{"compound": "equiatomic iron-cobalt", "space_group": "Pm-3m, no. 221", "system": "shear plane (110), shear direction [001], remaining stresses zero", "method": "RPBE", "remark": "not checked against measurements; in PBEsol an instability sets in before the peak", "engineering shear strain γm corresponding to the stress maximum [%]": 24.5}
{"compound": "Pd", "space_group": "Fm-3m", "system": "in shear on (111) along [-1-12], other stresses relaxed", "method": "RPBE", "remark": "not checked against measurements; in r2SCAN an instability sets in before the peak", "engineering shear strain γm corresponding to the stress maximum [%]": 28}